Computed values

r²SCAN+rVV10 gives CuBS2 [P41212] a shear modulus of 41 GPa and a modulus of elasticity in tension of 110 GPa.
r²SCAN+rVV10 predicts that silver magnesium gallium telluride (AgMg3GaTe5) [C222] has a shear modulus of 14 GPa and a modulus of elasticity in tension of 39 GPa.
r²SCAN+rVV10 predicts that mercury tin selenide (HgSn11Se22) [P-1] has a shear modulus of 14 GPa and a modulus of elasticity in tension of 35 GPa.
r²SCAN+U+rVV10 predicts that aluminum vanadium oxide (AlVO3) [R-3] has a shear modulus of 116 GPa and a modulus of elasticity in tension of 300 GPa.
r²SCAN+rVV10 predicts that Zn2Be8PoTe9 [Pm] has a shear modulus of 37 GPa and a modulus of elasticity in tension of 91 GPa.
r²SCAN predicts that barium gold tin selenide (BaAu2SnSe4) [P422] has a shear modulus of 14 GPa and a modulus of elasticity in tension of 37 GPa.
r²SCAN+rVV10 gives Sc5GeTe4 [I4/m] a shear modulus of 39 GPa and a modulus of elasticity in tension of 99 GPa.
r²SCAN gives lithium scandium aluminum carbide (Li3ScAl2C3) [Imm2] a shear modulus of 97 GPa and a modulus of elasticity in tension of 231 GPa.
r²SCAN gives TaWSi3P [Amm2] a shear modulus of 163 GPa and a modulus of elasticity in tension of 387 GPa.
r²SCAN gives intermetallic Ni3Pt11 [P2/m] a shear modulus of 78 GPa and a modulus of elasticity in tension of 210 GPa.
r²SCAN gives cobalt manganese nitride (Co2MnN3) [Imm2] a shear modulus of 62 GPa and a modulus of elasticity in tension of 165 GPa.
r²SCAN+rVV10 gives Ca3SiO [I41/a] a shear modulus of 24 GPa and a modulus of elasticity in tension of 61 GPa.
r²SCAN gives intermetallic Y4Rh3Pt9 [Pm-3m] a shear modulus of 79 GPa and a modulus of elasticity in tension of 207 GPa.
r²SCAN+rVV10 predicts that ordered K0.5Na0.5AlTeSe [C2/c] has a shear modulus of 8 GPa and a modulus of elasticity in tension of 20 GPa.
r²SCAN gives intermetallic LaZr35 [P-6m2] a shear modulus of 38 GPa and a modulus of elasticity in tension of 100 GPa.
r²SCAN gives tungsten aluminum germanide (W6AlGe) [Pmma] a shear modulus of 150 GPa and a modulus of elasticity in tension of 378 GPa.
r²SCAN predicts that yttrium iron gallium boride (YFe3GaB) [P6/mmm] has a shear modulus of 79 GPa and a modulus of elasticity in tension of 196 GPa.
r²SCAN+rVV10 gives yttrium boride (YB) [R-3m] a shear modulus of 31 GPa and a modulus of elasticity in tension of 83 GPa.
r²SCAN predicts that intermetallic Ba3Sc10Ru8 [P4/mmm] has a shear modulus of 18 GPa and a modulus of elasticity in tension of 46 GPa.
r²SCAN predicts that Pt2Nb14N13 [P3m1] has a shear modulus of 158 GPa and a modulus of elasticity in tension of 404 GPa.
r²SCAN+U gives uranium tantalum oxide (UTaO5) [C2/c] a shear modulus of 92 GPa and a modulus of elasticity in tension of 240 GPa.
r²SCAN gives intermetallic La2Rh3Al [R-3m] a shear modulus of 42 GPa and a modulus of elasticity in tension of 112 GPa.
GGA-PBEsol gives Sc4Mo12N21 [Cm] a shear modulus of 184 GPa and a modulus of elasticity in tension of 457 GPa.
r²SCAN predicts that intermetallic Co4PdGa2Al3 [P4/mmm] has a shear modulus of 92 GPa and a modulus of elasticity in tension of 236 GPa.